DFT results

crystal	space group	functional	N(E) within ~0.4 eV of EF [states/eV per atom]
hexagonal Mo2ReSe8W	P-6m2, no. 187	PBE+D3(BJ)	0.257
monoclinic GaMg10Tl	C2, no. 5	PBE	0.395